DFT results

Crystal & Space group & Case & Functional & Remark & Isotropic hyperfine constant a(²⁹Si) [MHz] & Axial spin-dipolar term b of the ²⁹Si A-tensor (A∥ = a_iso + 2b) [MHz] \\
\hline
Si & - & (Feᵢ + In_Si) complex, charge +1, spin 2, about Cs symmetry, nucleus: Si with 4 Si at 2.34 to 2.35 Å, 4.83 Å from the atom with the most spin & r2SCAN on HSE06 geometries & the isotropic part lacks core polarization & -0.58 & -1.12 \\
4H-SiC & P63mc & O on C's site next to O on C's site, 4H polytype, charge -1, spin 1/2, on the hexagonal site of C and the hexagonal site of C, about C1 symmetry, nucleus: Si with 3 C at 1.90 to 1.95 Å, 2.98 Å from the atom with the most spin & DD-PBE0 on HSE06 geometries & the isotropic part lacks core polarization & -146 & -12.2 \\